neodymium cobalt silicide (NdCoSi) (P4/nmm, #129); r2SCAN; colour CIELAB (L*): 75; colour CIELAB (a*): -5; colour CIELAB (b*): 10; colour CIELAB (C*): 11
dysprosium palladium antimonide (DyPdSb) (P63mc, #186); r2SCAN; colour CIELAB (L*): 74; colour CIELAB (a*): -2; colour CIELAB (b*): -2; colour CIELAB (C*): 3
intermetallic Pd5PtAu6 (Immm, #71); r2SCAN; colour CIELAB (L*): 81; colour CIELAB (a*): 1; colour CIELAB (b*): 6; colour CIELAB (C*): 6
intermetallic Ca2Cu2Sn (C2/c, #15); r2SCAN; colour CIELAB (L*): 81; colour CIELAB (a*): 0.00; colour CIELAB (b*): 6; colour CIELAB (C*): 6
V3Mo2Rh (P4/mmm); r2SCAN; colour CIELAB (L*): 83; colour CIELAB (a*): 2; colour CIELAB (b*): 5; colour CIELAB (C*): 6
zirconium aluminum antimonide (Zr5AlSb3) (P63/mcm, #193); r2SCAN; colour CIELAB (L*): 77; colour CIELAB (a*): 2; colour CIELAB (b*): 6; colour CIELAB (C*): 7
HfRhPdZn (F-43m); r2SCAN; colour CIELAB (L*): 67; colour CIELAB (a*): 10; colour CIELAB (b*): -4; colour CIELAB (C*): 11
intermetallic MnRu2Ir5 (I4/mmm, #139); r2SCAN; colour CIELAB (L*): 88; colour CIELAB (a*): 0.00; colour CIELAB (b*): 1; colour CIELAB (C*): 1
yttrium silicide (YSi3) (Cmcm, #63); r2SCAN; colour CIELAB (L*): 81; colour CIELAB (a*): 0.00; colour CIELAB (b*): 6; colour CIELAB (C*): 6
platinum zinc boride (Pt8ZnB2) (C2/m, #12); r2SCAN; colour CIELAB (L*): 80; colour CIELAB (a*): 0.00; colour CIELAB (b*): 7; colour CIELAB (C*): 7
intermetallic AgInGaBi (F-43m, #216); r2SCAN; colour CIELAB (L*): 93; colour CIELAB (a*): -1; colour CIELAB (b*): 0.00; colour CIELAB (C*): 1
titanium copper silicide (Ti3Cu4Si2) (P-62m, #189); r2SCAN; colour CIELAB (L*): 80; colour CIELAB (a*): -1; colour CIELAB (b*): 9; colour CIELAB (C*): 9
intermetallic La4Pd3Bi8 (P-4m2, #115); r²SCAN+rVV10; colour CIELAB (L*): 72; colour CIELAB (a*): 1; colour CIELAB (b*): 3; colour CIELAB (C*): 3
intermetallic WPt5Zn4 (P4/mmm, #123); r2SCAN; colour CIELAB (L*): 83; colour CIELAB (a*): 0.00; colour CIELAB (b*): 7; colour CIELAB (C*): 7
scandium titanium arsenide (Sc3TiAs4) (Cmmm, #65); r2SCAN; colour CIELAB (L*): 71; colour CIELAB (a*): -1; colour CIELAB (b*): 0.00; colour CIELAB (C*): 1
palladium aluminum selenide (Pd8AlSe2) (C2/m, #12); r2SCAN; colour CIELAB (L*): 79; colour CIELAB (a*): 1; colour CIELAB (b*): 6; colour CIELAB (C*): 6